Computed values

| formula | space group | case | theory | remark | energy of substitution [eV] |
|---|---|---|---|---|---|
| CdMgO3Zn | #156 | Bi_Mg, under -1% of biaxial strain in the (0001) plane, 1 in 4 | PBE+D3(BJ) | doubtful: it includes the strain energy of another functional's geometry | 6.2 |
| AlBN2 | #156 | Ge_Al, 1 in 9 | DFT (r2SCAN) | doubtful: it includes the strain energy of another functional's geometry | 5.9 |
| ordered In0.75Ga0.25Se | #156 | S_Se (site 4 of 4), 1 in 16 | PBE+D3(BJ) | - | -0.3 |
| ordered Ge0.5Si0.5O2 | #20 | Fe_Si, 1 in 4 | DFT-PBEsol | doubtful | 6.3 |
| PtSSe | #164 | Br_S, 1 in 8 | PBE+D3(BJ) | - | 0.6 |
| Al3B5N8 | Cm | O substituting for N (site 4 of 6), 1 in 16 | MACE-MPA-0+D3(BJ) (machine-learned potential) | - | -1.9 |
| ordered Ga0.5Al0.5As | #31 | Si_Al, 1 in 8 | PET-OMat-S (machine-learned potential) | - | 1.3 |
| GeSi6 | #8 | C_Ge (site 2 of 2), 1 in 6 | PET-MAD-S 1.6 (machine-learned potential) | - | 1.2 |
| O5Ti4 | #87 | F_O (5-fold site), 1 in 20 | DFT-PBE | - | 1.4 |
| ordered Ga0.5Al0.5N | #160 | C_N (next to 1 Al and 3 Ga), 1 in 14 | DFT-PBE | - | 3.8 |
| AlGaIn2N4 | #82 | Sn_In (site 2 of 2), 1 in 8 | DFT-PBEsol | - | 0.8 |
| diopside (CaMgO6Si2) | #15 | Bi_Mg, 1 in 4 | DFT-PBEsol | - | 7.6 |